HSE06 on r²SCAN geometries run on non-crystalline In–Ga–Zn oxide with [In]:[Ga]:[Zn] = 3:2:1, In atom (bonded to 5 O; to 6 O without the defect; 3.79 Å from the defect) at an O vacancy holding one H (charge -1; as H on metal; the missing O was bonded to 4 In; nearest metals In at 1.9 Å, In at 2.1 Å, In at 2.4 Å, In at 2.9 Å and Ga at 3.5 Å) (remark: such values missed their lab check, which had only other elements; a learned potential made the glass; it may ionize in a larger cell; metals trap two of the electrons, and in HSE06 such forms are almost never as stable as charge +1) finished: C_Q (e²qQ/h) of ¹¹⁵In = 320 MHz